Within r2SCAN, Al substituting for Ni in Ni2Si3 in P63/mmc (1 in 12) is found to have a mean density of states in a window of roughly ±0.4 eV centred on EF of 0.260 states/eV per atom.
A Ni_Co center in rhombohedral intermetallic Mg₂FeCo₃ in R3̄m, rhombohedral (1 in 12) was studied in r2SCAN (remark: doubtful: it includes the strain energy of another functional's geometry), where its substitution energy equals -0.1 eV.
Within PBEsol, a (001)-oriented monoclinic palladium copper germanide Pd₆Cu₂Ge surface in C2/m, monoclinic (15.4 Å film) is found to have a calculated E_gap of 0.0 eV.
Within PBEsol, the (010) surface of TiNbNi in Ima2 (9.1 Å film) is found to have a work function Φ of 3.7 eV.
Within HSE06, ZrTi3Ge2 in Fmm2 is found to have an average volume per atom of 17 A^3/atom.
A Va_Al× center in monoclinic intermetallic NiCu₂Al in Cm, monoclinic (36-atom cell) was studied in r2SCAN, where its mean density of states in a window of roughly ±0.4 eV centred on EF equals 0.526 states/eV per atom.
Within PBEsol, tetragonal lanthanum zirconium arsenide LaZrAs in P4/nmm, tetragonal is found to have a lowest zone-centre optic mode frequency (negative when imaginary) of 83.72 cm^-1.
a (112̄0)-oriented hexagonal cesium lutetium telluride CsLuTe₂ surface in P6₃/mmc, hexagonal (8.8 Å film) was studied in PBEsol, where its E_vac − E_CBM equals 2.6 eV.